DFT results

1. SSeSn, 2D form, bilayer, 180° twist, Se on top of Se: revPBE+D3 (remark: doubtful) conduction band minimum below the vacuum level 5.78 eV
2. WS2 (tungsten(IV) sulfide), 2D form, bilayer, 180° twist, S on top of S: DFT (LDA) conduction band minimum below the vacuum level 4.08 eV
3. BN (boron nitride), 2D form, parallel-stacked bilayer, N on top of N: DFT (LDA) conduction band minimum below the vacuum level 2.04 eV
4. AsSbSe2Te, 2D form: PBE+D3(BJ) (remark: doubtful) conduction band minimum below the vacuum level 4.61 eV
5. WSTe, sheet, two layers, turned 180°, S over W: DFT (LDA) (remark: doubtful) conduction band minimum below the vacuum level 3.34 eV
6. PbBr2 (lead dibromide), 2D form, two stacked monolayers, same orientation, bromine above deeper-lying bromine: HSE06@PBE conduction band minimum below the vacuum level 4.04 eV
7. In2SeS, sheet: DFT (LDA) (remark: doubtful) conduction band minimum below the vacuum level 4.88 eV
8. SnS2 (stannic sulfide), 2D form: DFT-r2SCAN conduction band minimum below the vacuum level 5.16 eV
9. Bi2SeTe2, sheet, two layers, turned 180°, Te over Se: HSE06@PBE (remark: doubtful) conduction band minimum below the vacuum level 5.01 eV
10. InS (indium(II) sulfide), 2D form: PBE+D3(BJ) conduction band minimum below the vacuum level 4.54 eV
11. MoTe2 (molybdenum(IV) telluride), 2D form, 2L, θ = 180°, Te atop Mo: HSE06@PBE (remark: doubtful: the step to a band edge, which was taken from another method's bands, may not hold here) conduction band minimum below the vacuum level 3.56 eV
12. AsBrZn2, 2D form, bilayer, 180° twist, Br on top of Br: PBE+D3 (remark: doubtful) conduction band minimum below the vacuum level 4.09 eV